According to r²SCAN+rVV10, a short-circuited metal-ferroelectric-metal capacitor of P4mm PbTiO₃(001) with SrO-terminated SrRuO₃(001) as the metal (17 cation planes thick, ending in TiO2, at -2% biaxial strain, cubic perovskite SrRuO3 strained to fit the film, abrupt single-domain model, at the interface that the polarization points toward) (remark: not checked against measurements) has a number of contacts per unit area between film Ti and electrode Sr atoms of 27.7 per nm², a shortest contact distance between film Ti and electrode Sr atoms of 3.41 Å and an avg. contact length, film Ti to electrode Sr of 3.41 Å.